According to ωB97M-V//r²SCAN+rVV10, the reaction Zr* + 4 F* + 2 Ga(NMe2)3(g) → Zr vacancy + ZrF2(NMe2)2(g) + 2 GaF(NMe2)2(g) at a top Zr atom (originally bonded to 6 F) on amorphous ZrF4 model (1.39 nm² surface cell) (remark: r2SCAN+rVV10 missed its lab check on which materials etch; one site of one small amorphous model) has an energy of the overall reaction per atom removed of 3.92 eV.
According to ωB97M-V//r²SCAN+rVV10, the etch reaction CuCl(s) + 2 pyridine(g) → CuCl(py)2(g) (py = pyridine) of CuCl(s) (F-43m) (remark: only r2SCAN+rVV10 has a lab check's verdict) has an energy of the overall reaction per atom removed of 0.20 eV.
At the ωB97M-V//r²SCAN+rVV10 level, the reaction Hf* + 4 F* + 2 Hacac(g) → Hf vacancy + HfF2(acac)2(g) + 2 HF(g) at a top Hf atom (originally bonded to 6 F; already out on the surface, 6.3 Å from its lattice site) on HfO2(-111) (monoclinic, fluorinated surface, 18.3 F/nm²) (1.31 nm² cell of a rebuilt version of the surface) (remark: r2SCAN+rVV10 missed its lab check on which materials etch; the surface has many rebuilt forms, and lower ones may exist; the surface is metastable, as it has a lower form) shows an energy of the overall reaction per atom removed of 1.83 eV.